First-principles data

compound & space group & system & method & remark & result \\
\hline
HfZrWN3 & P3m1, No. 156 & - & MACE-MPA-0 (machine-learned potential) & without LO-TO splitting & highest phonon wavenumber at q = 0 (without LO–TO splitting) 477 1/cm \\
WMoS3Te & P3m1, No. 156 & biaxially strained by +1% in the (0001) plane & PBE+D3(BJ) & - & unit-cell parameter a 3.262 Å; lattice parameter c 12.48 Å; theoretical density 7.272 g/cc; average nearest-neighbor distance 2.468 Å; shortest W–X distance (X in the first shell) 2.431 Å; distance from W to its farthest first-shell neighbor 2.433 Å \\